First-principles data

α-cristobalite SiO2(101) with a single-silanol density of 4.9 nm⁻², band of the Zr-O stretch of OH bonded to Zr (mixed with the bend of OH bonded to Zr; 2 modes per cell) at the reacting site before the step Zr-O-H* + HfCl4 → Zr-O-HfCl3* + HCl (earlier: ZrCl4 binds at O-H and loses Cl as HCl, then H2O replaces the grafted group's Cl with OH, releasing HCl (three times)), 1.6 nm² cell by rev-vdW-DF2 (remark: such values missed their lab check in r2SCAN+rVV10; less sure, as it couples to atoms that were held) => mean harmonic wavenumber weighted by IR intensity 531 1/cm